[PET-OMat-S (machine-learned potential)] PbSn9 in C2, at 2 gigapascals: V/N = 27.8 Å³ per atom
[MACE-MPA-0 (machine-learned potential)] IrPd3Si4 in Pm, uniaxial [001] strain of +1.5%: strain energy Es = 1.322 meV atom⁻¹, longitudinal stress in uniaxial tension (+) or compression (−) = 1.907 GPa
[PET-OMat-S (machine-learned potential)] ordered Ta0.5Nb0.5Co2 in F-43m (remark: without LO-TO splitting): top zone-centre optical mode = 357 cm⁻¹
[PW91] TaP in P-62m: mean density of states in a window of roughly ±0.2 eV centred on EF = 0.347 states/eV per atom
[PBEsol] Al3PSb2 in P3m1: computed Eg (direct) = 0.311 eV
[PBE+D3(BJ)] GaBNAs in P-6m2, -1% uniaxial strain along [11-20] (remark: without LO-TO splitting): top zone-centre optical mode = 927 cm⁻¹
[optB88-vdW] AgCuBr2 in P3m1, (0001) biaxial strain, ε∥ = +1.5%, ε⊥ = 0: computed Eg (direct) = 0.629 eV
[HSE06] In2GaP3 in I-4m2: computed Eg (direct) = 1.484 eV